Compound, Symmetry, Method, D(E) averaged from about 0.2 eV below to about 0.2 eV above EF [states/eV per atom]
TaAl2 intermetallic, Cmcm, LDA (VWN), 0.342